First-principles data

According to r2SCAN, La4Ni3Au (Pmm2, orthorhombic) has an electric field gradient V_zz at Au of 24.1 ×10²¹ V/m², an asymmetry parameter η of the Au EFG tensor of 0.37, an Au quadrupolar coupling magnitude of 318 MHz and a maximum gold nuclear quadrupole resonance (NQR) frequency of 163 MHz.
According to r2SCAN+rVV10, AuSb (Cmcm, orthorhombic) has an electric field gradient V_zz at Au of -14.2 ×10²¹ V/m², an asymmetry parameter η of the Au EFG tensor of 0.74, an Au quadrupolar coupling magnitude of 188 MHz and a maximum gold nuclear quadrupole resonance (NQR) frequency of 102 MHz.